Computed values

Bi2In2SO5 (space group P1, #1) was studied in MACE-MPA-0 (machine-learned potential), where its polycrystalline shear wave velocity equals 2.006 km/s and its Debye temperature ΘD from the average sound velocity equals 261.6 K.
Within GW (G0W0 from r²SCAN), BaSnO3 (space group C2/m) is found to have a calculated direct band gap of 4.136 eV. Experiment gives BaSnO3 (cubic perovskite, Pm-3m) a smallest direct gap of 3.5 eV (approximate).
MgHgGe2As3P (space group P1) was studied in PET-OMAD-S+D3(BJ) (machine-learned potential), where its wavenumber of the lowest-lying optical phonon at the Brillouin zone centre (negative if imaginary) equals 32.10 cm-1.
Al2In2PAsSb2 (space group Cm) (-0.5% uniaxial strain along [100]) was studied in GGA-PBEsol, where its energy relative to the unstrained structure equals 0.195 meV per atom and its uniaxial stress σ (positive in tension) equals -0.451 GPa.